Sr5Zr4O13 in the Ruddlesden-Popper structure, unstressed by DFT-PBEsol (remark: not checked against measurements) => energy relative to 4 perovskite SrZrO3 + 1 rock-salt SrO 69.8 meV per formula unit